DFT results

crystal; symmetry; case; method; remark; result
double perovskite Ca2O6SbSc; -; Li substituting for Ca, in the growth that favours it most; r2SCAN with HSE06 band edges; further charges may be stable; defect formation energy E^f for a mid-gap Fermi level 0.20 eV
GdO5Ti2 (100) surface; Pbam; terminated by 2 O, with Gd beneath; r2SCAN+U; -; computed Eg(surface) 0.67 eV
ordered Mg0.5Zn0.5Se0.5S0.5; P3m1; Al substituting for Mg; DD-RSH-CAM; -; "transition level ε(+1/0) measured from the VBM 3.61 eV; transition level ε(+1/0) measured down from the CBM 0.04 eV"
Nb0.5Mo0.5Pt; Pmma; random substitutional alloy; r²SCAN; -; mean atomic volume 15.7 Å³/atom
4H-CSi; P63mc; C self-interstitial; HSE06; -; "transition level ε(-1/-2) measured from the VBM 2.78 eV; transition level ε(-1/-2) measured down from the CBM 0.36 eV"
BN; F-43m; Mg substituting for B complexed with a missing B atom; PBE0; Mg_B–v_B can rearrange into a lower defect; "pairing energy (positive = bound) for (Mg(B)-v(B))⁻¹ from Mg(B)⁻¹ + v(B)⁰ 0.10 eV; pairing energy (positive = bound) for (Mg(B)-v(B))⁻² from Mg(B)⁻¹ + v(B)⁻¹ -0.21 eV; pairing energy (positive = bound) for (Mg(B)-v(B))⁻³ from Mg(B)⁻¹ + v(B)⁻² -0.22 eV"
Cs2Te2; Pbam; Sb substituting for Te; r2SCAN+rVV10 with HSE06 band edges; -; "zero-phonon line for electron capture in charge state 0 0.93 eV; Franck-Condon shift dFC for capture of an electron by a center of charge 0 0.32 eV; mean phonon energy Eph for capture of an electron by the 0 charge state 13 meV; Huang–Rhys factor (lower bound) for electron capture in the 0 charge state 24.6; configuration-coordinate crossing-point barrier for electron capture by the 0 charge state 0.30 eV; PL band maximum ħω_max for radiative capture of a CBM electron in charge state 0 0.62 eV"
Li7O6Ta; R3; Ta-on-Li antisite, site 3a at 0 0 0; r2SCAN with HSE06 band edges; -; "zero-phonon transition energy for hole capture by the q = +3 defect 3.29 eV; lattice relaxation energy for hole capture by the +3 charge state 1.23 eV; average phonon energy for hole capture in charge state +3 75 meV; lower limit on the Huang–Rhys factor for hole capture by a center of charge +3 16.4; ΔEb (classical, nonradiative hole capture, q = +3) 0.86 eV; PL band maximum ħω_max for radiative capture of a VBM hole in charge state +3 2.06 eV"
ordered Mg0.5Zn0.5S; Pmc21; Li substituting for Mg, in the growth that favours it most; r2SCAN with HSE06 band edges; -; defect formation energy E^f for a mid-gap Fermi level 0.01 eV
CuInSe3Zr; Cmcm; missing Se atom, site 8f at 0 0.37 0.05, in the growth that favours it most; r2SCAN with HSE06 band edges; further charges may be stable; defect formation energy E^f for a mid-gap Fermi level 1.59 eV
beta-NOTa (11-1) surface; P21/c; O-terminated, with N beneath, from the bulk band edges; r²SCAN; -; electron affinity 4.44 eV
LaO9Ta3; Pnma; Mn substituting for Ta, site 4a at 0 0 0; r2SCAN with HSE06 band edges; further charges may be stable; emission bandwidth at 300 K for hole capture by a center of charge -2 0.69 eV
Pd3Se8Ta2; Pbam; Pd self-interstitial; r2SCAN with HSE06 band edges; further charges may be stable; "no. of unpaired e⁻ (charge +1) 1; no. of unpaired e⁻ (charge 0) 0.00"
CsAgCl2; Cmcm; Cs on Ag's site; r2SCAN+rVV10 with HSE06 band edges; -; "no. of unpaired e⁻ (charge +1) 1; no. of unpaired e⁻ (charge 0) 0.00"
chalcopyrite CuGaSe2; I-42d; Cu_Ga + Ga_Cu antisite pair, charge: 0; r²SCAN; -; formation energy of a pair of neighbouring anti-site defects 1.01 eV
Se4Te2W3; P-6m2; Te-on-W antisite, site 1a at 0 0 0; r2SCAN+rVV10 with HSE06 band edges; further charges may be stable; "zero-phonon line for electron capture in charge state +1 0.63 eV; Franck-Condon shift dFC for capture of an electron by a center of charge +1 0.07 eV; PL band maximum ħω_max for radiative capture of a CBM electron in charge state +1 0.56 eV; spectral width of the emission at T = 300 K (e⁻ capture, initial q = +1) 0.14 eV"